Computed values

Ti5MoCu2 in I4/mmm, neutral V_Mo defect, 32-atom host supercell
functional: PBEsol
DOS near E_F (about ±0.4 eV): 1.356 states/eV per atom

hcp Al in P63/mmc
functional: PBEsol
DOS near E_F (about ±0.4 eV): 0.410 states/eV per atom

Ru2RhCo3Al6 in Pm
functional: HSE06
DOS near E_F (about ±0.4 eV): 0.181 states/eV per atom

ScPd6Sb in P4/mmm, neutral Sb-on-Sc antisite, 32-atom cell
functional: N12
DOS near E_F (about ±0.4 eV): 0.438 states/eV per atom

Ag2Te2Se in P-1, S substituting for Te, 1 in 14
functional: HSE06
DOS near E_F (about ±0.4 eV): 0.432 states/eV per atom

BaMgGa in P4/nmm, Ag_Mg defect, site fraction 1/8
functional: r2SCAN
DOS near E_F (about ±0.4 eV): 0.699 states/eV per atom

Ta7PbW8 in C2/m, far configuration
functional: PBEsol
DOS near E_F (about ±0.4 eV): 0.689 states/eV per atom

CaY2Cu6 in P6/mmm, neutral Cu interstitial, 27-atom cell
functional: LDA
DOS near E_F (about ±0.4 eV): 0.583 states/eV per atom